Computed values

Cd<sub>3</sub>Se<sub>2</sub>Te (space group Cmc2<sub>1</sub>) by PBEsol → average volume per atom 30.1 A^3/atom
ordered Hf<sub>0.5</sub>Ti<sub>0.5</sub>Se<sub>2</sub> (space group P-3m1), neutral O in an interstitial position, 24-atom cell, chemical potentials of the pure elements by PBE (remark: doubtful: it includes the strain energy of another functional's geometry) → formation energy -0.65 eV
ordered GaP<sub>0.25</sub>As<sub>0.5</sub>Sb<sub>0.25</sub> (space group R3m), Si-on-As substitution (site 2 of 2), 25% Si-doped by PBEsol → D(E) averaged from about 0.4 eV below to about 0.4 eV above E<sub>F</sub> 0.127 states/eV per atom
MoW<sub>2</sub>Si<sub>6</sub> (space group Fmmm), neutral Mo on the Si site (next to 1 Mo, 5 Si and 4 W), 27-atom cell, chemical potentials of the pure elements by PET-OMat-S (machine-learned potential) → formation energy 2.58 eV
Ta<sub>2</sub>ScYO<sub>8</sub> (space group P2) by TPSS → ΔE<sub>f</sub> -3.24 eV atom⁻¹
TiCuO<sub>2</sub> (space group R-3m) by PBE → average volume per atom 11.5 A^3/atom
(100) Al<sub>2</sub>InP<sub>2</sub>As surface (space group Imm2), 6.0 Å slab by PBEsol → surface energy 0.87 J m-2
NiCuTe<sub>2</sub> (space group P-3m1) by PBE → elastic stiffness constant C<sub>13</sub> 62.95 GPa, elastic stiffness constant C<sub>33</sub> 115.8 GPa, elastic stiffness constant C<sub>44</sub> 26.29 GPa, Hill-averaged Poisson ratio 0.352, polycrystalline longitudinal elastic wave velocity v<sub>l</sub> 3.944 km s⁻¹, transverse elastic wave velocity in the polycrystal 1.887 km s⁻¹
ordered MgGe<sub>0.5</sub>Si<sub>0.5</sub>N<sub>2</sub> (space group Pc) by PET-MAD-S 1.6+D3(BJ) (machine-learned potential) → isotropic shear modulus μ (Hill approximation) 100.9 GPa, Young's modulus (Voigt–Reuss–Hill average) 252.3 GPa
SnPb<sub>4</sub>Se<sub>4</sub>Te (space group Cm), neutral Te on the Se site (site 3 of 4), periodic cell with 30 atoms by PBEsol → theoretical energy separation between the highest filled and lowest empty states 0.077 eV
Al<sub>6</sub>SbAs<sub>5</sub> (space group P31m) by PBEsol → average volume per atom 23.9 A^3/atom
cubic perovskite cesium cadmium tribromide (space group Pm-3m) by PET-OMat-S (machine-learned potential) → compression modulus 25 GPa
Zr<sub>8</sub>SiCN<sub>6</sub> (space group C2/m) by r2SCAN → ΔE<sub>f</sub> -1.47 eV atom⁻¹
InGaAl2N4 (space group P1) by PBE → theoretical energy band gap 1.83 eV
Sn<sub>3</sub>TiS<sub>4</sub>Te<sub>4</sub> (space group C2/m) by PBEsol → D(E) averaged from about 0.4 eV below to about 0.4 eV above E<sub>F</sub> 0.399 states/eV per atom
ordered Ta<sub>0.6</sub>Nb<sub>0.4</sub> (space group C2/m) by LDA → a-axis length 10.24 Å, cell length b 3.247 Å, unit cell dimension c 7.255 Å, D<sub>calc</sub> 14.14 g/cm^3, average nearest-neighbor distance 2.790 Å, lattice angle β of the conventional cell 134.8 degrees
fcc copper by LDA → D(E) averaged from about 0.4 eV below to about 0.4 eV above E<sub>F</sub> 0.276 states/eV per atom
BiBr<sub>3</sub> (bismuth(III) bromide) (space group P-31m), atomically thin sheet, 1-layer-thick film by rSCAN → electron affinity χ 4.21 eV
(001) rock-salt lead monoselenide surface, 18.3 Å slab by PBEsol → electron affinity χ 3.80 eV [lab value: PbSe (Fm-3m): electron affinity = 4.2 eV]
(11-20) SnGa<sub>4</sub>Ba surface (space group P3m1), 4.8 Å slab by PBEsol → theoretical energy band gap 0.00 eV
BiSb<sub>3</sub>Se<sub>2</sub>Te<sub>2</sub>S<sub>2</sub>, atomically thin sheet by PBE → electron affinity χ 4.51 eV
W<sub>2</sub>SnTiS<sub>4</sub>Se<sub>4</sub>, atomically thin sheet by PBE → workfunction 5.61 eV
ordered GaTe<sub>0.5</sub>Se<sub>0.5</sub> (space group Cm), atomically thin sheet, 1-layer-thick film by PBE+D3(BJ) → m<sub>e</sub>* 0.27 mₑ
TiNbO4, (010) film, about 10 Å thick ({110} on the underlying tetragonal axes), with S for the outermost O by r2SCAN → workfunction 5.19 eV
(11-20) 3R-CuLaO<sub>2</sub> surface, 7.7 Å slab by HSE06 → electron affinity χ 1.30 eV
(010) NiPdSi<sub>2</sub> surface (space group Pmc2<sub>1</sub>), 17.5 Å slab by PBE (remark: doubtful: it includes the strain energy of another functional's geometry) → surface energy 1.75 J m-2
(110) zinc-blende indium mononitride surface, 8.8 Å slab by PBE → E<sub>vac</sub> − E<sub>VBM</sub> 5.17 eV
ordered Sn<sub>0.5</sub>Ge<sub>0.5</sub>SSe (space group C2/m) by HSE06@PBE → theoretical minimum direct band gap 1.143 eV
(110) GaSc surface (space group Pm-3m), 9.5 Å slab by r2SCAN (remark: doubtful: it includes the strain energy of another functional's geometry) → surface energy 1.22 J m-2
(001) tetragonal tungsten silicide surface (space group I4/mmm), 7.8 Å slab by PBEsol → average nearest-neighbor distance 2.552 Å, z<sub>max</sub> − z<sub>min</sub> of the slab's atomic positions 6.369 Å, minimum distance between any two atoms 2.550 Å
vulcanite cupric telluride, neutral Te vacancy, 32-site supercell, μ_Te at the Te-rich limit by PET-OMat-S (machine-learned potential) (remark: doubtful: it includes the strain energy of another functional's geometry) → formation energy 1.18 eV
ZnMg<sub>5</sub>O<sub>6</sub> (space group P2/m), P-on-O substitution (site 1 of 4), 1/12 substitution by PBE+D3(BJ) (remark: doubtful: the moment doesn't fit the electron count, so bands are partly filled on this k-mesh) → cell spin magnetic moment 0.737 Bohr magnetons, max. atomic spin moment m<sub>s</sub> 0.365 Bohr magnetons